Calculated properties

## Bi2S3, sheet, +6% uniaxial strain along a shortest lattice vector
DFT (PBE) results
remark: doubtful
hole mass (harmonic mean over directions): 0.715 m_e